Simulation summary

At the DFT (r2SCAN) level, Hf2ZrN2 (#160) shows a density of states N(E) averaged over approximately E_F ± 0.2 eV of 0.298 states/eV per atom.
According to hybrid DFT (HSE06), Sc2Te3 (#70) (under 1.5 GPa) has a longest Sc bond length in the first coordination shell of 2.919 angstrom and a volume change of -3.592 %.